4H-SiC, Be_C, 4H polytype, charge +1, spin 3/2, on the quasi-cubic site of C, about C3v symmetry, nucleus: Si with 3 C at 1.87 Å and 1 Be at 2.10 Å, 2.1 Å from the atom with the most spin, mean of 3 alike; PBEsol on HSE06 geometries (remark: this charge is never the stable one); Voronoi spin population of the atom 0.201 electrons
monoclinic HfO2 [P21/c], W_Hf–Zr_Hf pair, charge 0, spin 1, about C1 symmetry, nucleus: Hf with 7 O at 2.04 to 2.25 Å, 3.42 Å from the atom with the most spin; PBEsol on HSE06 geometries; Voronoi spin population of the atom 0.011 electrons